PBEsol predicts that ordered Sn0.5Ge0.5 (P6_3mc, hexagonal) (at 1.5 GPa) has a relative change in volume ΔV/V_0 of -2.612 %.